Co4InO8 (Cm) | HSE06 hybrid DFT | theoretical band gap 2.0 eV